Calculated properties

With HSE, we obtain for Ba₂YO₄ (space group I4/mmm) a mean atomic volume of 18.3 Å3/atom.
With vdW-DF-cx, we obtain for Ca₂PtGaN (space group P4/mmm) a mean atomic volume of 18.9 Å3/atom.